| compound | symmetry | system | theory | remark | result | measured |
|---|---|---|---|---|---|---|
| Ta4WC5 | - | (100) thin film, approx. thickness: 14 Å, orientation: {211} (parent cubic basis), substitution: Hf for outermost Ta | HSE06 | - | workfunction 3.62 eV | - |
| CoAgAl2 | Fm-3m | - | PET-OMat-S (machine-learned potential) | - | formation energy -0.19 eV atom⁻¹ | - |
| ScSb3Se4Te2 | P1 | neutral V_Sb defect (site 3 of 3), 30-atom supercell | HSE06+D3(BJ) | doubtful: the moment doesn't fit the electron count, so bands are partly filled on this k-mesh | calculated widest gap in the density of states around EF 1.004 eV; calculated E_LUMO − E_HOMO 0.000 eV; total magnetic moment per cell 0.752 μ_B; largest local magnetic moment (spin contribution) 0.223 μ_B | - |
| (10-10) Pd6SnSb2 surface | P-62m | 6.4 Å thick layer | HSE06 | doubtful: it includes the strain energy of another functional's geometry | surface energy per unit area 1.07 J/m^2 | - |
| VNi | Cmmm | - | GGA-PBEsol | - | V/N 11.4 Å³/atom | - |
| Hf3ZrO | Pm-3m | S_O defect, substitution level 1/8 | HSE12s | - | density of states N(E) averaged over approximately EF ± 0.4 eV 0.561 states/eV per atom | - |
| Cu3Ni3Sb2 | Fmmm | - | LDA | - | density of states N(E) averaged over approximately EF ± 0.4 eV 0.617 states/eV per atom | - |
| Mg6Zn3HgS2Te8 | Cm | - | PET-MAD-S 1.6+D3(BJ) (machine-learned potential) | - | G_VRH 15.78 GPa; aggregate Young's modulus Y (VRH) 42.01 GPa; maximum phonon frequency at Γ (simulation cell) 379.7 1/cm; mixing energy relative to Mg3Zn2STe4 and Mg3Hg2STe4 in the R3m structure -3.362 meV atom⁻¹; ν_VRH 0.332; longitudinal wave speed cL in a polycrystal 3.703 km/s | - |
| (010) MgSc6Cu5 surface | Cmmm | 6.9 Å thick layer | MACE-MPA-0 (machine-learned potential) | - | surface energy per unit area 1.20 J/m^2 | - |
| Nb2WTiSi4 | Pmm2 | Mo_W defect, substitution level 1/4 | GGA-PBEsol | - | substitutional energy -0.35 eV | - |
| Mg2Ga2Al3 | C2/m | (100) surface, 4.7 Å film | mBEEF | - | workfunction 4.24 eV | - |
| CrIr3 | Pmmn | - | GGA-PBEsol | - | frequency of the lowest Γ-point optical mode (negative values denote imaginary frequencies) 112.7 1/cm | - |
| K2SCl4Br2 | I4/m | (101) surface, 22.7 Å film | LDA | - | electron affinity 4.52 eV | - |
| BaZn2Ga6 | P4/mmm | Ge_Ga defect (10-fold site), substitution level 1/24 | HSE06 | - | substitutional energy 0.42 eV | - |
| (010) Sr2AuCu surface | P2_1/m | 8.9 Å thick layer | GGA-PBEsol | - | surface energy per unit area 0.68 J/m^2 | - |
| (010) Ga3Al2As3Sb2 surface | Cm | 4.1 Å thick layer | HSE06 | - | mean NN distance 2.444 angstrom; film thickness (nucleus to nucleus) 3.067 angstrom; separation of the closest pair of atoms 2.390 angstrom | - |
| CrPd6Ru2 | Immm | - | r²SCAN | doubtful: it includes the strain energy of another functional's geometry | mixing energy relative to CrRu8 and CrPd8 in the I4/mmm structure 75.13 meV atom⁻¹ | - |
| (010) Au2Ag7Ga2 surface | C2/m | 4.0 Å thick layer | HSE06 | doubtful | density of states N(E) averaged over approximately EF ± 0.2 eV 0.317 states/eV per atom | - |
| Na3BrI2 | Immm | (010) surface, 9.4 Å film | HSE06 | - | surface energy per unit area 0.10 J/m^2 | - |
| (100) Sc5Bi surface | Cmmm | 4.5 Å thick layer | GGA-PBEsol | - | surface energy per unit area 1.14 J/m^2 | - |
| Gd2SCl4 | C2/c | - | r²SCAN | - | largest local magnetic moment (spin contribution) 6.765 μ_B | - |
| PbBi2TeSe3 | P2/m | - | rev-vdW-DF2 | - | formation energy -0.41 eV atom⁻¹ | - |
| corundum-type In2O3 | - | Re_In defect, substitution level 1/16 | r²SCAN | doubtful: the moment doesn't fit the electron count, so bands are partly filled on this k-mesh | calculated widest gap in the density of states around EF 1.778 eV; calculated E_LUMO − E_HOMO 0.000 eV | undoped In2O3 (corundum (α), R-3c): optical gap 3.7 eV |
| Cs2TeI4 | I4/mmm | - | DD-r2SCANH | - | calculated widest gap in the density of states around EF 3.481 eV; calculated E_LUMO − E_HOMO 3.481 eV | - |